Calculated properties

Task: estimate the HSE06 result for an As-for-Se substitution (site 3 of 3) in copper cadmium germanium selenide [Pmn2₁] (substitution level 1/16).
Answer: theoretical maximum gap around the Fermi energy 0.824 eV and theoretical energy gap between occupied and unoccupied states 0.000 eV
In experiments on undoped Cu2CdGeSe4 (wurtz-stannite, Pmn21), the band gap is 1.2 eV (300 K, direct).

Task: estimate the rVV10 result for ordered Hf₀.₂Zr₀.₈Se₂ [C2/m] (remark: doubtful: the gap is so narrow that the bands may be inverted).
Answer: average electron effective mass 0.48 m_e